When Ti$_{2}$SrBaO$_{6}$ (Pmm2) is calculated with HSE06, the computed energy gap is 3.28 eV. In experiments on Ba0.5Sr0.5TiO3 (alloy, Pm-3m), the optical gap is 3.2 eV (film, spin-coated at 8000 rpm on Si(100), annealed 850 C, reflectance Tauc plot).

When GaSbSe$_{3}$ (Pnma) is calculated with PBE+D3(BJ), the volume per atom is 26.6 Å^3/atom.

We ran LDA on Ni$_{2}$Pd$_{3}$Co (C2/m) (-4.5% uniaxial strain along [001], other dimensions held) and found that its mean NN distance is 2.481 Å, its min. Pd–1NN distance is 2.480 Å and its distance from Pd to its farthest first-shell neighbor is 2.627 Å.

We ran PBEsol on an ultrathin sheet of VHfSe$_{2}$Te$_{2}$ (+2% uniaxial strain along a shortest lattice vector) and found that its net magnetic moment μ is 0.23 Bohr magnetons per atom.